Simulation summary

formula & system & theory & remark & result \\
\hline
a-In-Zn-O (cation ratio In:Zn = 1:3) & Zn atom (bonded to 4 O; 3.35 Å from the defect) at an O vacancy holding one H (charge +1; as H on metal; the missing O was bonded to 2 In and 1 Zn; nearest metals Zn at 1.8 Å, In at 2.1 Å, Zn at 2.7 Å, In at 2.7 Å and Zn at 2.9 Å) & HSE06 on r²SCAN geometries & such values missed their lab check; a learned potential made the glass; includes a lasting rearrangement of the glass & ⁶⁷Zn quadrupole coupling constant (C_Q) -22.9 MHz \\
gaseous SeMeBr & name: bromo(methyl)selenium & CCSD(T)//ωB97X-D3(BJ) & not checked against measurements & vertical ionization energy 8.74 eV; adiabatic IE 8.69 eV; EA_v 0.29 eV; adiabatic electron affinity (AEA) 1.55 eV; vertical detachment energy of the anion 2.61 eV \\
amorphous SiO2 with an OH coverage of 4.1 nm⁻² & etch step (*O)SiF3 + HF(g) → *OH + SiF4(g) (HF breaking the last Si-O back bond, with a neighbouring group of the surface as the proton's relay; once the site has reacted with 2 HF), at a site where one Si atom starts bonded to F at 1.56, F at 1.57, F at 1.57, O at 1.60 Å, 1.45 nm² cell & rev-vdW-DF2//r²SCAN+rVV10 & not checked against measurements; one patch of a glass that a learned potential made; one site of one small amorphous model; the surface is metastable, as it has a lower form & adsorption energy of the unreacted molecule (negative = exothermic) -0.58 eV; energy of the separated products relative to the separated reactants -0.26 eV; energy of reaction from the isolated reactants to the adsorbed products, without desorption -0.47 eV; desorption energy of the gaseous reaction product 0.21 eV \\
AbC AcB-stacked antiparallel bilayer PtSe2 & under a vertical pressure of 8 GPa, sites lettered from the bottom, anions in capitals & DFT-LDA & not checked against measurements & vacuum-aligned VBM (upper-side vacuum) -4.871 eV; E_CBM w.r.t. the vacuum above the top surface -4.644 eV \\